Computed values

When a (0001)-oriented surface of titanium chromium carbide (TiCrC2) (P6_3/mmc, No. 194) (top layer a half layer of Ti, then C) is calculated with DFT (r2SCAN), the atom-projected moment m of the Cr atoms closest to the surface is 0.46 Bohr magnetons.
When a (20-1)-oriented surface of indium telluride (In2Te5) (C2/m, No. 12) (top layer Te, then Te and In) is calculated with r²SCAN+rVV10, the outward relaxation of surface Te atoms relative to the slab center is 0.00 Å.
We ran DFT (r2SCAN) on Cs2Zn(N3)4 (100) (Pca2_1, No. 29) (top layer a half layer of N, then N) and found that its outward relaxation of surface N atoms relative to the slab center is -0.24 Å.
When Ca2Ge7O16 (110) (P-4b2, No. 117) (top layer 4 O, then 2 Ge) is calculated with DFT (r2SCAN), the energy of occupied surface states above the valence band maximum is 1.60 eV, the lowest empty surface level below the bottom of the conduction band is 0.29 eV and the directionally averaged tensile surface stress is 1.0 N/m.
We ran r²SCAN with HSE06 band edges on Y_Nb in T-YNbO4 (remark: further charges may be stable) and found that its ZPL energy for electron capture by the -1 charge state is 4.28 eV, its lattice relaxation energy for electron capture by the -1 charge state is 1.46 eV, its average phonon energy for electron capture in charge state -1 is 56 meV, its lower limit of the Huang-Rhys parameter for electron capture at q = -1 is 26.0, its classical CC-diagram barrier to nonradiative electron trapping by a defect of charge -1 is 1.36 eV and its vertical emission energy for radiative electron capture by the -1 state is 2.82 eV.
When Rh vacancy in Ba4RhSbO8 (Cmmm) (in the growth that favours it most) is calculated with r²SCAN with HSE06 band edges (remark: further charges may be stable), the formation energy at the VBM for charge state -1 is 4.92 eV and the formation energy at the VBM for charge state -3 is 5.38 eV.
We ran r²SCAN with HSE06 band edges on F_O in In(SeO3)(OH) (P-1, No. 2) (2i site at (0.35, 0.88, 0.31)) (remark: further charges may be stable) and found that its (+/0) level relative to the valence band maximum is 3.32 eV, its (+/0) level's depth below the conduction band minimum is 1.85 eV, its (0/-) level relative to the valence band maximum is 3.46 eV and its (0/-) level's depth below the conduction band minimum is 1.71 eV.
We ran r²SCAN+rVV10 on the (010) surface of C14H16CuN6S2 (Cmc21) (ending in N over 2 H) and found that its outward relaxation of surface N atoms relative to the slab center is -1.45 Å.
We ran hybrid DFT (HSE06) on F_Te in SiAsTe3 (R-3, No. 148) and found that its (+/-) level relative to the valence band maximum is 0.57 eV and its (+/-) level's depth below the conduction band minimum is 0.45 eV.
When Si2BAs (001) (I-42d, No. 122) (top layer 2 Si, then BAs) is calculated with DFT (r2SCAN), the work function Φ is 5.2 eV.
We ran DFT (r2SCAN) on spinel CuFeCr4S8 (110) (top layer a half layer of Cr2S4, then CuFeCr2S4, from the bulk band edges) and found that its E_vac − E_VBM is 5.7 eV.
We ran hybrid DFT (HSE06) on RbSbF6 (11-20) (R-3, No. 148) (top layer F, then F and F, from the bulk band edges) and found that its EA is 3.8 eV.
When the Ta_Hf-Sr_Hf complex in ordered Hf0.5Zr0.5O2 (Pc, No. 7) (long-range-ordered alloy) is calculated with PBE0 (remark: the host may rearrange around Sr_Hf–Ta_Hf(+2); the host may rearrange around Sr_Hf(+1)), the association energy (positive means attraction) for Sr_Hf^+ + Ta_Hf^+ ⇌ (Sr_Hf–Ta_Hf)^2+ is 0.13 eV.
We ran DD-RSH-CAM on Te on Zn's site in Zn2TeSe (Cm) (site 2a at 0.24 0 0.75) and found that its (-/2-) level relative to the valence band maximum is 1.95 eV and its (-/2-) level's depth below the conduction band minimum is 0.65 eV.
We ran r²SCAN+rVV10 with HSE06 band edges on La on Ba's site in rock-salt BaTe (Fm-3m) and found that its (+/0) level relative to the valence band maximum is 2.26 eV and its (+/0) level's depth below the conduction band minimum is 0.04 eV.
When F_Se in ordered SrSe0.25S0.75 (C2/m, No. 12) (at the allowed chemical potentials that minimize its formation energy) is calculated with r²SCAN+rVV10 with HSE06 band edges (remark: further charges may be stable), the formation energy at the VBM for charge state +1 is -1.94 eV and the formation energy at the VBM for charge state -1 is 4.81 eV.